First-principles data

tantalum silicide TaSi (Fm-3m, #225) | MS2 (remark: without LO-TO splitting) | top zone-centre optical mode 371 cm^-1
Ge4SSe2Te (Pm, #6), (001)-plane biaxial strain: +2.25%, cell clamped out of plane | rVV10 (remark: without LO-TO splitting) | top zone-centre optical mode 275 cm^-1
CdMgSSe (P3m1) | MACE-MPA-0 (machine-learned potential) (remark: without LO-TO splitting) | top zone-centre optical mode 278 cm^-1
CuTe2I, two-dimensional crystal | PBEsol (remark: without LO-TO splitting) | top zone-centre optical mode 182 cm^-1